DFT results

r2SCAN ΔSCF on r2SCAN+rVV10 geometries predicts that a surface Mg atom (bonded to 5 O, and to O of the adsorbate; 0.1 Å above the adsorbate-free surface's top heavy atom; one of 2 alike) beside intact adsorbed MoO2Cl2 on bare MgO(100) (coverage 0.71 per nm²) (remark: its lab check passed, but had no case like this; its calibration, in a metal, may not carry over; a bond of the surface opens) has a Mg 2p3/2 core-level binding energy (CLBE, from the surface's pre-adsorption vacuum level, aligned to one measured peak) of 53.84 eV.